Computed values

According to RPBE//r2SCAN+rVV10, the reaction Bi(CH3)3(g) → Bi(CH3)2* + CH3* (dissociative adsorption; Bi(CH3)2 goes to the As atom and CH3 to the Ga atom) at two bonded surface atoms (bare Ga and bare As) on bare GaAs(110) surface (1.35 nm² cell) (remark: not checked against measurements) has an adsorption energy before reaction, E(adsorbed) − E(separated) of 0.05 eV and a reaction energy ΔE, separated reactants → product of -0.39 eV.